First-principles data

O-deficient, Lu-doped monoclinic HfO2 (P21/c), 6.25% of cation sites holding Lu and 1.56% of O sites empty for charge neutrality (+2% biaxial strain relative to the polar phase's (001) plane, lowest-energy orientation for this phase, one Hf30Lu2O63 SQS cell) was studied in r2SCAN+rVV10, where its Z*(Lu), mean equals 3.78 e, its Z*(Hf), mean equals 5.11 e and its Z*(O), mean equals -2.55 e.